Calculated properties

Calculations on the (100) Mg2Cd2ZnS5 surface (space group Imm2) (8.0 Å thin film) with r²SCAN yield an E_vac − E_VBM of 6.36 eV.
Calculations on the (100) SrCuNiF6 surface (space group C2) (10.8 Å thin film) with r2SCAN+rVV10 yield an E_vac − E_VBM of 6.58 eV.
Calculations on the (010) K2Cd3SnP4 surface (space group Cm) (8.6 Å thin film) with r²SCAN yield an E_vac − E_VBM of 4.32 eV.
Calculations on the (010) MgCdZnTe3 surface (space group Cm) (8.9 Å thin film) with r²SCAN yield an E_vac − E_VBM of 5.73 eV.
Calculations on the (100) Cu2GeSeTe2 surface (space group Imm2) (4.2 Å thin film) with r²SCAN yield an E_vac − E_VBM of 4.80 eV.
With r²SCAN, we obtain for the (010) Cu2ZnGeS2Se2 surface (space group Pmn21) (13.2 Å thin film) an E_vac − E_VBM of 5.02 eV.
Calculations on a two-dimensional crystal of TlOCl (space group Pmmn) (thickness of 2 layers) with LDA yield an E_vac − E_VBM of 7.61 eV.
Calculations on the (001) CsHg2GaTe4 surface (space group I222) (18.9 Å thin film) with rMS-RPBEl yield an E_vac − E_VBM of 5.29 eV.